The (100) facet of SrPdCdGa2 (P4/nmm) (8.8-Å-thick slab) was studied in GGA-PBE (remark: doubtful), where its density of states within about 0.2 eV of the Fermi energy equals 0.450 states/eV per atom.